Relaxed structures from a DFT study of interstitial He at the Si core of the Frank partial of vacancy type in SiC (P63mc)

They can include metastable forms and reference structures, such as a clean host or a free molecule. Learned potentials proposed many of the starting structures, and made any amorphous part.

The defect in the dipole's cell (C360HeSi360, charge +2), relaxed in r2SCAN:
721
Lattice="15.9459 -19.0004 0.0069 16.0182 19.0004 0.1043 0 0 12.3107" pbc="T T T"
Si 21.264 -10.883 0.046
C 15.929 -9.077 0.033
Si 14.172 -8.368 0.027
Si 19.466 -8.439 0.047
C 14.186 -6.492 0.049
C 21.248 -8.993 0.053
Si 24.794 -8.037 0.069
C 19.466 -6.553 0.064
Si 15.97 -5.933 0.062
Si 21.217 -5.879 0.065
C 16.016 -4.062 0.09
C 21.218 -4.018 0.074
C 10.704 -3.708 0.065
Si 17.775 -3.443 0.09
Si 12.542 -3.336 0.095
C 17.85 -1.568 0.112
Si 16.111 -0.935 0.133
Si 21.266 -0.941 0.075
C 21.181 0.896 0.149
Si 19.47 1.554 0.141
C 8.989 2.868 0.118
C 14.284 3.413 0.148
C 19.475 3.424 0.124
Si 10.732 3.749 0.148
Si 21.231 3.993 0.117
Si 16.018 4.061 0.132
C 10.688 5.609 0.113
Si 7.121 5.75 0.068
C 21.269 5.849 0.104
C 16.004 5.934 0.112
Si 12.455 6.378 0.113
Si 17.762 6.576 0.104
C 7.126 7.658 0.067
C 12.465 8.258 0.095
C 17.765 8.467 0.089
Si 10.657 8.685 0.088
Si 15.988 9.08 0.09
C 10.659 10.571 0.072
C 12.686 -1.51 0.17
Si 10.976 -0.868 0.224
C 16.104 0.931 0.153
Si 14.373 1.553 0.183
C 11.043 0.921 0.282
Si 9.223 1.027 0.394
Si 6.365 0.232 1.228
C 7.996 -3.318 1.412
Si 4.464 -2.304 1.43
C 4.501 -0.355 1.358
C 16.798 -16.748 1.49
C 18.623 -14.196 1.529
C 13.23 -14.042 1.522
Si 15.042 -13.484 1.528
C 9.726 -11.109 1.531
Si 13.283 -10.823 1.545
C 7.942 -8.389 1.511
Si 11.509 -8.148 1.546
C 6.162 -5.674 1.485
Si 7.967 -5.223 1.47
C 2.632 -2.9 1.461
Si 0.83 0.33 1.45
C 6.354 2.288 1.484
Si 2.684 2.885 1.482
Si 20.413 -13.514 1.553
C 15.038 -11.574 1.55
C 20.401 -11.585 1.577
Si 18.608 -10.995 1.566
C 18.592 -9.098 1.581
C 13.26 -8.935 1.56
C 23.921 -8.741 1.604
Si 16.823 -8.459 1.578
Si 22.115 -8.302 1.595
C 16.832 -6.571 1.599
C 22.112 -6.428 1.605
C 11.512 -6.268 1.56
Si 18.595 -5.943 1.606
Si 13.331 -5.833 1.59
Si 23.859 -5.693 1.602
C 18.626 -4.07 1.626
C 13.389 -3.984 1.63
C 23.824 -3.855 1.6
Si 15.171 -3.419 1.636
Si 20.371 -3.421 1.623
Si 9.814 -3.01 1.607
Si 25.442 -2.88 1.574
C 29.123 -2.934 1.593
C 20.452 -1.558 1.642
Si 23.894 -1.079 1.574
C 30.93 -0.3 1.58
Si 27.645 0.62 1.588
C 23.908 0.756 1.609
C 27.347 2.49 1.609
Si 29.236 3.047 1.61
Si 8.041 3.311 1.632
C 22.094 3.308 1.644
Si 23.87 3.783 1.616
C 8.03 5.223 1.619
C 23.925 5.629 1.622
C 18.634 5.935 1.644
Si 25.746 5.996 1.624
Si 9.777 6.101 1.644
Si 15.12 6.54 1.649
Si 20.405 6.515 1.635
C 9.795 7.987 1.628
Si 7.98 8.377 1.607
C 15.12 8.427 1.632
C 20.414 8.393 1.624
Si 23.99 8.724 1.623
Si 13.325 8.944 1.631
Si 18.65 9.08 1.625
C 13.315 10.848 1.614
C 18.64 10.978 1.612
Si 11.506 11.304 1.608
Si 22.199 11.417 1.61
Si 16.857 11.633 1.611
C 11.492 13.23 1.598
C 16.842 13.557 1.597
Si 13.222 14.076 1.597
Si 18.642 14.173 1.588
Si 14.993 16.749 1.581
C 15.268 -1.554 1.676
Si 13.54 -0.914 1.708
Si 18.694 -0.943 1.656
C 13.563 0.928 1.739
C 18.649 0.923 1.678
Si 22.074 1.447 1.651
Si 16.924 1.564 1.69
C 11.676 3.324 1.698
C 16.881 3.441 1.672
Si 13.404 3.993 1.685
Si 18.622 4.062 1.659
C 13.368 5.845 1.656
C 9.947 -1.178 1.793
Si 11.824 1.509 1.797
C 8.763 -0.068 2.044
C 7.284 -0.56 2.616
He 25.937 -0.754 2.827
Si 7.182 -2.51 2.907
Si 3.585 0.309 2.932
C 14.069 -16.679 3.041
Si 15.908 -16.081 3.038
Si 8.842 -7.849 3.049
C 8.828 -5.951 3.026
Si 5.313 -4.946 3.017
C 5.346 -3.002 2.979
C 1.737 -0.322 2.979
C 3.596 2.241 3.012
Si 5.415 2.912 3.033
C 15.921 -14.166 3.063
Si 17.724 -13.549 3.072
Si 12.381 -13.296 3.068
C 17.717 -11.635 3.099
C 12.38 -11.391 3.081
Si 15.942 -10.969 3.095
Si 21.264 -10.882 3.123
Si 10.634 -10.57 3.071
C 15.93 -9.077 3.111
C 21.249 -8.993 3.129
C 10.595 -8.683 3.078
Si 14.172 -8.369 3.105
Si 19.467 -8.437 3.125
Si 24.794 -8.035 3.141
C 19.469 -6.551 3.142
C 14.187 -6.492 3.127
C 24.793 -6.155 3.138
Si 15.971 -5.932 3.141
Si 21.221 -5.875 3.147
Si 10.655 -5.572 3.098
Si 26.507 -5.245 3.131
C 10.703 -3.708 3.143
C 26.468 -3.275 3.114
Si 28.187 -2.362 3.13
C 28.173 -0.242 3.139
Si 30.071 0.378 3.143
C 5.387 4.875 3.084
Si 7.121 5.75 3.145
C 7.126 7.659 3.144
C 10.658 10.572 3.146
Si 19.536 11.588 3.148
C 14.149 13.496 3.138
C 19.527 13.508 3.131
Si 15.934 14.185 3.134
C 15.911 16.119 3.12
Si 17.741 16.751 3.104
C 16.019 -4.062 3.17
C 21.229 -4.011 3.163
Si 17.779 -3.441 3.172
Si 12.541 -3.336 3.173
Si 22.96 -3.347 3.167
C 17.858 -1.566 3.202
C 12.684 -1.511 3.249
C 23.071 -1.48 3.201
Si 16.117 -0.936 3.216
Si 21.294 -0.941 3.197
C 16.119 0.931 3.244
C 21.219 0.898 3.189
Si 19.496 1.552 3.202
C 8.989 2.868 3.196
C 24.691 3.118 3.185
Si 26.533 3.321 3.177
C 14.288 3.412 3.227
C 19.482 3.421 3.192
Si 10.732 3.749 3.226
Si 21.235 3.989 3.174
Si 16.023 4.06 3.212
C 26.602 5.232 3.161
C 10.687 5.609 3.19
C 21.271 5.846 3.167
C 16.006 5.933 3.19
Si 23.066 6.33 3.161
Si 12.454 6.379 3.191
Si 17.764 6.575 3.182
C 23.074 8.2 3.161
C 12.464 8.259 3.173
C 17.765 8.466 3.167
Si 10.656 8.686 3.165
Si 21.317 8.959 3.161
Si 15.988 9.08 3.168
C 21.302 10.847 3.15
C 15.973 10.984 3.153
Si 14.174 11.551 3.15
Si 10.975 -0.868 3.303
Si 14.381 1.552 3.268
C 11.04 0.92 3.362
Si 24.295 1.349 3.376
Si 9.221 1.027 3.472
Si 6.363 0.232 4.307
C 4.5 -0.355 4.437
Si 7.967 -5.223 4.547
C 7.995 -3.318 4.489
C 2.631 -2.9 4.54
Si 4.463 -2.304 4.508
Si 0.828 0.329 4.535
C 16.799 -16.749 4.57
C 18.623 -14.197 4.607
C 13.237 -14.038 4.6
Si 15.041 -13.482 4.608
Si 20.413 -13.514 4.631
C 15.039 -11.57 4.629
C 9.729 -11.104 4.608
Si 18.608 -10.994 4.644
Si 13.283 -10.825 4.624
C 13.259 -8.937 4.638
C 7.942 -8.388 4.588
Si 11.508 -8.149 4.623
C 11.512 -6.269 4.637
C 6.162 -5.674 4.563
C 6.354 2.288 4.562
Si 2.682 2.884 4.561
C 20.401 -11.585 4.654
C 18.594 -9.096 4.66
C 23.923 -8.741 4.68
Si 16.825 -8.458 4.656
Si 22.114 -8.307 4.674
C 16.835 -6.569 4.677
C 22.112 -6.437 4.684
Si 18.6 -5.94 4.684
Si 13.331 -5.833 4.668
Si 23.862 -5.723 4.687
C 18.633 -4.066 4.707
C 13.389 -3.985 4.708
C 23.844 -3.903 4.691
Si 15.17 -3.419 4.714
Si 20.378 -3.41 4.709
Si 9.813 -3.01 4.685
Si 25.491 -2.983 4.682
C 29.119 -2.932 4.673
C 20.466 -1.544 4.743
Si 24.201 -1.132 4.687
Si 18.711 -0.939 4.744
C 30.936 -0.304 4.671
C 25.338 0.426 4.65
Si 27.277 0.545 4.672
Si 22.155 1.537 4.654
C 27.385 2.52 4.692
Si 29.216 3.04 4.693
Si 8.041 3.312 4.71
C 22.075 3.378 4.72
Si 23.852 3.828 4.7
Si 18.636 4.058 4.736
C 8.03 5.223 4.696
C 23.927 5.656 4.711
C 13.369 5.845 4.733
C 18.639 5.932 4.721
Si 25.747 6.005 4.7
Si 9.777 6.101 4.722
Si 15.12 6.54 4.726
Si 20.411 6.508 4.712
C 9.796 7.987 4.706
Si 7.981 8.377 4.684
C 15.119 8.427 4.709
C 20.416 8.389 4.701
Si 23.989 8.726 4.7
Si 13.325 8.945 4.708
Si 18.652 9.079 4.702
C 13.314 10.849 4.691
C 18.64 10.977 4.689
Si 11.505 11.306 4.681
Si 22.199 11.418 4.687
Si 16.857 11.633 4.689
C 11.487 13.235 4.666
C 16.841 13.557 4.675
Si 13.22 14.081 4.675
Si 18.641 14.174 4.666
Si 14.991 16.75 4.661
C 15.266 -1.555 4.754
Si 13.54 -0.915 4.785
C 13.563 0.927 4.816
C 18.713 0.929 4.769
Si 16.96 1.565 4.776
C 11.676 3.324 4.776
C 16.894 3.44 4.75
Si 13.405 3.993 4.762
C 9.945 -1.178 4.871
Si 11.824 1.509 4.875
C 8.761 -0.068 5.122
C 7.283 -0.56 5.694
Si 7.181 -2.51 5.985
Si 3.582 0.308 6.012
C 14.057 -16.689 6.117
Si 15.894 -16.091 6.116
C 15.919 -14.171 6.14
Si 17.721 -13.552 6.15
Si 12.383 -13.303 6.144
Si 8.842 -7.847 6.127
C 8.827 -5.951 6.104
Si 5.312 -4.946 6.095
C 5.346 -3.002 6.056
C 1.734 -0.323 6.061
C 3.595 2.24 6.09
Si 5.413 2.911 6.111
C 17.716 -11.636 6.176
C 12.374 -11.396 6.159
Si 15.943 -10.967 6.172
Si 21.264 -10.884 6.202
Si 10.632 -10.568 6.151
C 15.931 -9.075 6.189
C 21.249 -8.995 6.208
C 10.595 -8.682 6.156
Si 14.173 -8.368 6.182
Si 19.469 -8.435 6.203
Si 24.797 -8.044 6.224
C 14.188 -6.491 6.204
C 19.475 -6.546 6.22
C 24.799 -6.171 6.223
Si 15.973 -5.931 6.218
Si 21.229 -5.87 6.224
Si 10.655 -5.572 6.176
Si 26.519 -5.27 6.221
C 16.02 -4.061 6.247
C 21.249 -3.998 6.238
C 10.702 -3.709 6.22
Si 17.78 -3.439 6.248
Si 12.54 -3.337 6.25
Si 22.989 -3.332 6.227
C 26.494 -3.328 6.217
Si 28.172 -2.344 6.214
C 23.164 -1.418 6.233
C 28.113 -0.267 6.2
Si 30.003 0.36 6.208
Si 24.782 1.247 6.193
C 24.651 3.048 6.237
Si 26.574 3.323 6.24
C 5.386 4.874 6.162
C 26.584 5.229 6.241
Si 7.12 5.75 6.223
Si 23.066 6.342 6.246
C 7.126 7.658 6.221
C 23.074 8.209 6.241
C 17.766 8.465 6.243
Si 10.659 8.684 6.242
Si 21.316 8.961 6.238
Si 15.988 9.08 6.245
C 10.662 10.57 6.224
C 21.301 10.849 6.227
C 15.972 10.984 6.23
Si 14.173 11.551 6.228
Si 19.536 11.589 6.225
C 14.146 13.497 6.216
C 19.527 13.508 6.208
Si 15.931 14.186 6.212
C 15.908 16.118 6.201
Si 17.738 16.751 6.183
C 17.858 -1.565 6.276
C 12.681 -1.512 6.325
Si 16.118 -0.936 6.291
Si 21.37 -0.914 6.262
C 16.126 0.93 6.312
C 21.409 0.931 6.299
Si 14.385 1.552 6.341
Si 19.589 1.562 6.294
C 8.988 2.868 6.274
C 14.291 3.412 6.303
C 19.495 3.425 6.278
Si 10.731 3.749 6.303
Si 21.242 3.995 6.273
Si 16.026 4.06 6.287
C 10.687 5.609 6.268
C 16.007 5.933 6.266
C 21.275 5.852 6.256
Si 12.455 6.378 6.268
Si 17.765 6.574 6.258
C 12.466 8.258 6.25
Si 10.973 -0.868 6.38
C 11.039 0.92 6.438
Si 9.22 1.027 6.549
Si 6.363 0.232 7.385
C 4.499 -0.356 7.515
C 16.792 -16.751 7.647
C 6.162 -5.674 7.64
Si 7.967 -5.223 7.625
C 7.995 -3.318 7.567
C 2.63 -2.901 7.617
Si 4.462 -2.305 7.586
Si 0.809 0.327 7.611
C 6.353 2.287 7.64
Si 2.677 2.881 7.638
C 18.621 -14.199 7.685
C 13.235 -14.04 7.677
Si 15.038 -13.484 7.682
Si 20.412 -13.516 7.708
C 15.039 -11.571 7.705
C 20.401 -11.587 7.732
C 9.727 -11.103 7.687
Si 18.608 -10.995 7.721
Si 13.283 -10.825 7.702
C 18.594 -9.096 7.736
C 13.259 -8.936 7.714
Si 16.825 -8.457 7.733
C 7.942 -8.385 7.667
Si 11.508 -8.148 7.701
C 11.512 -6.268 7.715
Si 13.331 -5.833 7.745
C 30.909 -0.305 7.743
C 25.351 0.416 7.717
Si 27.266 0.515 7.747
Si 18.64 14.174 7.744
Si 14.981 16.753 7.74
C 23.922 -8.746 7.759
Si 22.115 -8.308 7.751
C 16.837 -6.568 7.754
C 22.113 -6.437 7.761
Si 18.602 -5.937 7.761
Si 23.861 -5.72 7.761
C 18.639 -4.061 7.78
C 13.388 -3.985 7.784
C 23.842 -3.894 7.764
Si 15.168 -3.419 7.789
Si 20.387 -3.402 7.777
Si 9.813 -3.01 7.763
Si 25.499 -2.99 7.761
C 29.113 -2.932 7.755
C 15.262 -1.555 7.825
C 20.49 -1.533 7.793
Si 24.228 -1.128 7.76
Si 18.723 -0.937 7.807
C 18.724 0.93 7.824
Si 16.965 1.565 7.837
C 27.38 2.515 7.768
Si 29.207 3.033 7.766
Si 8.04 3.311 7.788
C 16.893 3.44 7.825
C 22.082 3.36 7.825
Si 23.858 3.803 7.798
Si 13.405 3.993 7.838
Si 18.632 4.059 7.816
C 8.03 5.223 7.774
C 23.928 5.642 7.774
C 13.369 5.845 7.81
C 18.637 5.933 7.798
Si 25.745 6.007 7.788
Si 9.777 6.101 7.799
Si 15.121 6.539 7.803
Si 20.406 6.517 7.79
C 9.796 7.986 7.783
Si 7.981 8.374 7.763
C 15.121 8.426 7.787
C 20.414 8.395 7.778
Si 23.99 8.731 7.778
Si 13.327 8.942 7.786
Si 18.65 9.081 7.78
C 13.317 10.845 7.769
C 18.639 10.979 7.767
Si 11.509 11.298 7.763
Si 22.198 11.418 7.765
Si 16.856 11.634 7.766
C 11.494 13.219 7.755
C 16.84 13.557 7.753
Si 13.218 14.083 7.755
C 9.945 -1.178 7.949
Si 13.537 -0.915 7.86
C 13.562 0.927 7.888
Si 11.823 1.51 7.949
C 11.676 3.325 7.852
Si 22.187 1.519 7.961
C 8.761 -0.068 8.2
C 7.283 -0.56 8.771
C 5.346 -3.003 9.134
Si 7.181 -2.51 9.062
C 1.73 -0.324 9.134
Si 3.58 0.308 9.087
Si 24.473 1.266 9.147
C 14.05 -16.692 9.196
Si 15.889 -16.093 9.191
C 15.916 -14.172 9.217
Si 17.719 -13.553 9.227
Si 12.383 -13.295 9.219
C 12.381 -11.388 9.237
Si 15.942 -10.969 9.248
Si 10.635 -10.568 9.229
C 10.595 -8.681 9.234
Si 8.843 -7.847 9.206
C 8.827 -5.951 9.182
Si 5.312 -4.946 9.172
C 3.594 2.239 9.167
Si 5.413 2.911 9.188
C 5.386 4.874 9.24
C 17.716 -11.637 9.253
Si 21.264 -10.885 9.279
C 15.93 -9.076 9.265
C 21.248 -8.996 9.284
Si 14.172 -8.369 9.259
Si 19.468 -8.436 9.28
Si 24.796 -8.045 9.3
C 14.187 -6.492 9.281
C 19.473 -6.547 9.297
C 24.798 -6.173 9.298
Si 15.971 -5.932 9.294
Si 21.227 -5.87 9.3
Si 10.655 -5.571 9.254
Si 26.517 -5.272 9.302
C 16.017 -4.061 9.322
C 21.242 -3.999 9.311
C 10.703 -3.708 9.298
Si 17.777 -3.44 9.319
Si 12.54 -3.336 9.327
Si 22.979 -3.326 9.299
C 26.489 -3.333 9.302
Si 28.161 -2.345 9.294
C 17.852 -1.565 9.335
C 23.143 -1.413 9.293
Si 21.334 -0.919 9.346
C 28.079 -0.272 9.297
Si 29.982 0.359 9.281
C 24.698 3.089 9.307
Si 26.545 3.329 9.309
C 26.601 5.243 9.317
C 10.688 5.609 9.345
Si 7.12 5.749 9.301
C 16.006 5.933 9.343
C 21.267 5.861 9.33
Si 23.064 6.34 9.315
Si 12.455 6.377 9.345
Si 17.764 6.575 9.336
C 7.126 7.657 9.3
C 23.073 8.208 9.314
C 12.467 8.257 9.328
C 17.766 8.466 9.321
Si 10.659 8.683 9.321
Si 21.316 8.961 9.316
Si 15.988 9.08 9.322
C 10.662 10.567 9.304
C 21.301 10.849 9.306
C 15.972 10.984 9.308
Si 14.173 11.551 9.306
Si 19.536 11.588 9.303
C 14.146 13.496 9.295
C 19.527 13.508 9.286
Si 15.931 14.185 9.29
C 15.906 16.118 9.278
Si 17.736 16.75 9.26
C 12.683 -1.511 9.402
Si 16.114 -0.935 9.359
C 16.121 0.931 9.376
C 21.251 0.914 9.432
Si 14.382 1.553 9.411
Si 19.516 1.556 9.389
C 8.989 2.868 9.351
C 14.288 3.412 9.379
C 19.478 3.425 9.358
Si 10.732 3.749 9.38
Si 21.224 4.007 9.352
Si 16.024 4.06 9.363
Si 10.974 -0.868 9.457
C 11.04 0.92 9.514
Si 9.221 1.027 9.626
Si 6.364 0.232 10.461
C 7.996 -3.318 10.645
C 4.5 -0.356 10.591
C 16.793 -16.751 10.723
C 7.941 -8.388 10.745
C 6.162 -5.674 10.718
Si 7.967 -5.223 10.703
C 2.632 -2.901 10.694
Si 4.463 -2.305 10.663
Si 0.819 0.328 10.683
C 6.354 2.287 10.717
Si 2.68 2.883 10.715
C 18.621 -14.198 10.762
C 13.233 -14.042 10.754
Si 15.036 -13.485 10.759
Si 20.412 -13.515 10.786
C 15.039 -11.572 10.783
C 20.4 -11.586 10.81
C 9.729 -11.103 10.765
Si 18.607 -10.995 10.798
Si 13.284 -10.823 10.779
C 18.593 -9.098 10.813
C 13.26 -8.935 10.793
C 23.922 -8.743 10.838
Si 16.823 -8.459 10.81
Si 22.113 -8.308 10.827
Si 11.508 -8.148 10.779
C 16.832 -6.572 10.831
C 22.109 -6.44 10.837
C 11.512 -6.268 10.793
Si 18.595 -5.943 10.837
Si 13.331 -5.833 10.822
Si 23.858 -5.723 10.833
C 23.834 -3.905 10.832
Si 20.365 -3.418 10.849
Si 9.814 -3.01 10.84
Si 25.478 -2.979 10.835
C 29.112 -2.933 10.833
Si 24.183 -1.125 10.835
C 30.914 -0.308 10.808
C 25.231 0.446 10.781
Si 27.172 0.545 10.807
C 27.367 2.514 10.838
Si 29.196 3.031 10.835
Si 23.857 3.822 10.838
C 23.926 5.656 10.844
Si 7.981 8.376 10.841
C 13.315 10.846 10.847
C 18.64 10.978 10.845
Si 11.507 11.301 10.844
Si 22.199 11.418 10.843
Si 16.857 11.633 10.844
C 11.49 13.225 10.839
C 16.841 13.557 10.83
Si 13.218 14.08 10.832
Si 18.641 14.173 10.821
Si 14.983 16.746 10.816
C 18.624 -4.07 10.855
C 13.389 -3.985 10.862
Si 15.17 -3.419 10.866
C 15.266 -1.554 10.902
C 20.434 -1.558 10.852
Si 13.54 -0.914 10.937
Si 18.687 -0.94 10.877
C 18.658 0.927 10.909
Si 16.929 1.565 10.919
Si 8.041 3.311 10.865
C 11.675 3.324 10.93
C 16.882 3.442 10.905
C 22.068 3.383 10.885
Si 13.404 3.993 10.915
Si 18.624 4.062 10.895
C 8.03 5.222 10.852
C 13.369 5.845 10.888
C 18.634 5.935 10.878
Si 25.749 6.005 10.858
Si 9.777 6.1 10.877
Si 15.12 6.539 10.88
Si 20.406 6.513 10.871
C 9.796 7.986 10.862
C 15.12 8.426 10.864
C 20.415 8.393 10.858
Si 23.99 8.725 10.856
Si 13.326 8.943 10.863
Si 18.651 9.08 10.858
C 9.946 -1.178 11.027
C 13.562 0.928 10.963
Si 11.823 1.51 11.026
Si 22.093 1.538 10.995
C 8.763 -0.068 11.277
C 7.284 -0.56 11.849
Si 7.182 -2.51 12.14
Si 24.264 1.346 12.123
Si 5.313 -4.946 12.25
C 5.347 -3.002 12.211
C 1.735 -0.322 12.209
Si 3.584 0.309 12.164
C 3.596 2.24 12.244
C 14.056 -16.685 12.27
Si 15.902 -16.086 12.267
C 15.918 -14.17 12.295
Si 17.722 -13.551 12.304
Si 12.378 -13.298 12.292
C 17.716 -11.636 12.331
C 12.38 -11.391 12.314
Si 15.942 -10.97 12.326
Si 10.634 -10.57 12.306
C 10.595 -8.682 12.313
Si 8.842 -7.849 12.283
C 8.828 -5.951 12.26
Si 10.655 -5.571 12.331
C 23.028 -1.483 12.307
C 28.072 -0.27 12.346
Si 30.05 0.376 12.346
Si 5.414 2.912 12.266
C 5.387 4.874 12.317
Si 17.74 16.75 12.336
C 24.793 -6.159 12.379
Si 26.509 -5.257 12.382
Si 22.943 -3.348 12.353
C 26.473 -3.305 12.379
Si 28.164 -2.365 12.371
C 24.684 3.111 12.358
Si 26.523 3.317 12.356
C 26.6 5.23 12.397
Si 23.066 6.33 12.396
C 23.073 8.201 12.395
Si 21.317 8.96 12.394
C 21.302 10.848 12.383
C 15.973 10.984 12.386
Si 14.174 11.55 12.383
Si 19.536 11.588 12.381
C 14.149 13.495 12.371
C 19.528 13.508 12.363
Si 15.933 14.184 12.367
C 15.911 16.118 12.353
